DFT results

Task: estimate the binary-encounter-Bethe (BEB) theory on Hartree-Fock orbitals with an ωB97M-V threshold result for gaseous PtI2 (name: platinum diiodide) (remark: not checked against measurements; its ionization threshold is unsure; Hartree-Fock's electronic state may differ from DFT's).
Answer: total ionisation cross section σ$_{ion}$ for 10 eV electrons 0.432 Å², total ionisation cross section σ$_{ion}$ for 12 eV electrons 1.72 Å², total ionisation cross section σ$_{ion}$ for 15 eV electrons 4.51 Å², total ionisation cross section σ$_{ion}$ for 20 eV electrons 8.35 Å², total ionisation cross section σ$_{ion}$ for 30 eV electrons 12.7 Å² and total ionisation cross section σ$_{ion}$ for 50 eV electrons 15.4 Å²

Task: estimate the binary-encounter-Bethe (BEB) theory on Hartree-Fock orbitals with an ωB97M-V threshold result for gaseous RuCl(CO)3 (name: tricarbonylchlororuthenium) (remark: not checked against measurements; Hartree-Fock's electronic state may differ from DFT's).
Answer: total ionisation cross section σ$_{ion}$ for 10 eV electrons 0.121 Å², total ionisation cross section σ$_{ion}$ for 12 eV electrons 0.626 Å², total ionisation cross section σ$_{ion}$ for 15 eV electrons 2.14 Å², total ionisation cross section σ$_{ion}$ for 20 eV electrons 4.68 Å², total ionisation cross section σ$_{ion}$ for 30 eV electrons 9.44 Å² and total ionisation cross section σ$_{ion}$ for 50 eV electrons 13.9 Å²